DFT results

[DFT-HSE06] K3Na3VCl8 (space group R-3m): computed least direct gap = 4.23 eV
[r²SCAN+U] LuCo(CO3)2 (space group R-3, no. 148): electron mass (in the ab plane) = 0.94 m_e, electron mass (along c) = 1.2 m_e